First-principles data

Task: estimate the scalar-relativistic r²SCAN result for a two-atom system of uncharged Mo and W in free space (lowest-energy state found, separate α and β spatial orbitals).
Answer: ⟨S²⟩ value at R = 1.4 Å 0.30, ⟨S²⟩ value at R = 1.5 Å 0.15, ⟨S²⟩ value at R = 1.6 Å 0.00, ⟨S²⟩ value at R = 1.8 Å 0.00 and ⟨S²⟩ value at R = 2 Å 1.64

Task: estimate the scalar-relativistic r²SCAN result for a two-atom system of uncharged B and Na in free space (lowest-energy state found, separate α and β spatial orbitals).
Answer: ⟨S²⟩ value at R = 2 Å 2.01 and ⟨S²⟩ value at R = 2.2 Å 2.01

Q: What does scalar-relativistic r²SCAN give for a two-atom system of uncharged Cr and Br in free space (lowest-energy state found, separate α and β spatial orbitals)?
A: The ⟨S²⟩ value at R = 0.6 Å is 0.76, the ⟨S²⟩ value at R = 0.7 Å is 3.76, the ⟨S²⟩ value at R = 0.8 Å is 3.76, the ⟨S²⟩ value at R = 0.9 Å is 3.76, the ⟨S²⟩ value at R = 1 Å is 3.77 and the ⟨S²⟩ value at R = 1.1 Å is 8.76.

Q: What does scalar-relativistic r²SCAN give for a two-atom system of uncharged H and Ti in free space (lowest-energy state found, separate α and β spatial orbitals)?
A: The ⟨S²⟩ value at R = 1.2 Å is 3.76, the ⟨S²⟩ value at R = 1.3 Å is 3.76 and the ⟨S²⟩ value at R = 1.4 Å is 3.76.

Task: estimate the scalar-relativistic r²SCAN result for a two-atom system of uncharged Xe and Pb in free space (lowest-energy state found, separate α and β spatial orbitals).
Answer: ⟨S²⟩ value at R = 0.9 Å 2.02, ⟨S²⟩ value at R = 1 Å 2.02, ⟨S²⟩ value at R = 1.1 Å 2.02, ⟨S²⟩ value at R = 1.2 Å 2.02, ⟨S²⟩ value at R = 1.3 Å 2.01 and ⟨S²⟩ value at R = 1.4 Å 2.01

Q: What does scalar-relativistic r²SCAN give for a two-atom system of uncharged Na and V in free space (lowest-energy state found, separate α and β spatial orbitals)?
A: The ⟨S²⟩ value at R = 0.15 Å is 6.00, the ⟨S²⟩ value at R = 0.2 Å is 2.00, the ⟨S²⟩ value at R = 0.25 Å is 2.00, the ⟨S²⟩ value at R = 0.3 Å is 2.00, the ⟨S²⟩ value at R = 0.35 Å is 2.02 and the ⟨S²⟩ value at R = 0.4 Å is 0.00.

Q: What does scalar-relativistic r²SCAN give for a two-atom system of uncharged Ti and Au in free space (lowest-energy state found, separate α and β spatial orbitals)?
A: The ⟨S²⟩ value at R = 2.2 Å is 3.76.

Q: What does scalar-relativistic r²SCAN give for a two-atom system of uncharged N and Ca in free space (lowest-energy state found, separate α and β spatial orbitals)?
A: The ⟨S²⟩ value at R = 1.5 Å is 0.76, the ⟨S²⟩ value at R = 1.6 Å is 0.76 and the ⟨S²⟩ value at R = 1.8 Å is 0.76.